When V_Si near the Si₂N₂O/Si(001) interface (0.9 Å into the Si from interface 1, at a site bonded to 2 N + 2 Si) is calculated with HISS (remark: one site in one model; a nearby site is lower; a lower state of another sort isn't counted; includes a wider rearrangement of the stack; the carrier is trapped on other atoms nearby; its rebonding leaves an atom further out short of a bond; not converged with the cell's size; the same calculation in HSE06 missed its lab check), the effective correlation energy U (charge -2) is 0.04 eV. We ran DFT-HSE06 on an Al vacancy near the interface of SiO2 on the polar faces of Al0.25Ga0.75N (0.6 Å into the Al0.25Ga0.75N from interface 1, the metal face, (0001), of Al0.25Ga0.75N against SiO2, at a site bonded to 3 N + 1 O) (remark: one site in one model; the defect moves or rebonds away from this site; includes a wider rearrangement of the stack; not converged with the cell's size; this method missed its lab check) and found that its transition level above valence band of Al0.25Ga0.75N (+3/+2) is 1.16 eV, its transition level below conduction band of Al0.25Ga0.75N (+3/+2) is 2.56 eV, its transition level above valence band of amorphous SiO2 (+3/+2) is 2.14 eV and its transition level below conduction band of amorphous SiO2 (+3/+2) is 5.34 eV. We ran one-shot HSE06 on r2SCAN+rVV10 orbitals and geometries on a free-standing (001) film of 6 cation layers cut from polar orthorhombic (Pca21) Hf0.5Zr0.5O2 (polar axis c, Hf and Zr in alternate planes, with 2 NH3 taken up on each face per 26 Å² cell, faces named by its polarization as cut) (remark: not checked against measurements; the lowest empty level may be a vacuum state; the film left that phase as it relaxed, and what it became depends on the search; sensitive to the arrangement of H; the k-mesh can miss a band edge) and found that its electron affinity (polarization's negative face) is 0.57 eV and its calculated band gap (counting any surface states) is 4.53 eV. When a ferroelectric o-phase (Pca21) HfO₂ (001) layer between two grounded Al (111) contacts (8 cation planes thick, fcc Al strained to fit the film, abrupt single-domain model, polarization counted from cubic fluorite) is calculated with PBEsol with a finer k-mesh on r2SCAN+rVV10 geometries (remark: the same calculation in r2SCAN+rVV10 missed its lab check; the electrode is strained by up to 7.3%; includes any change in the interface's bonding), the change in the electron barrier on polarization switching (pointing away from the electrode minus toward it) is -0.19 eV. We ran rev-vdW-DF2 on a 6-atom Ru cluster on the hydroxylated m-HfO₂ (-111) surface, with terminal and bridging OH coverages of 2.3 and 2.3 nm⁻² (lowest form found, unreacted with the surface) (remark: the same calculation in r2SCAN+rVV10 missed its lab check; the intact adatom is only metastable; rests on an intact structure that is metastable against reacting with the surface) and found that its binding energy per atom against isolated adatoms (positive if bound) is 1.89 eV and its energy to detach one atom as an isolated adatom is 3.06 eV. When Pb_Ge in triclinic Ge₄Se₃S (space group P-1) (an ordered alloy, on the 2i site with 1 S + 2 Se neighbours at a mean 2.53 Å) is calculated with r2SCAN+rVV10, the Bader charge of the Pb atom (defect charge 0) is 0.94 e. When Zr-N scission by OH⁻ at an oxidized Zr nitride surface (aqueous, cluster model ZrF₃-NH₂) (3 further explicit waters, etchant at 1 mol/L, hydrolysis) is calculated with r2SCAN-D4/SMD//B3LYP-D4 (remark: this method missed its lab check; the change with temperature is unreliable; the metal has fewer neighbors than in many solids, so may react far more easily than its film; the metal may hold too few waters; ωB97M-V's barriers on metals are below measured ones), the log10 of the Eyring rate per bond in s⁻¹ (80 °C, 1 mol/L of etchant) is 6.4. We ran harmonic transition-state theory on rev-vdW-DF2 on the reaction Ni(CH3N(CH3)CH2C(CH3)O)* → Ni* + CH3N(CH3)CH2C(CH3)O* on Ni/Si-terminated NiSi(010) (axes b < a < c) (remark: this method missed its lab check on barriers; the barrier may be too low, as DFT didn't follow the whole path) and found that its log10 of the forward rate constant in s⁻¹ (200 °C) is 5.7, its log10 of the forward rate constant in s⁻¹ (300 °C) is 7.0, its log10 of the forward rate constant in s⁻¹ (400 °C) is 7.8 and its log10 of the backward rate constant in s⁻¹ (300 °C, per site at unit coverages) is 5.3.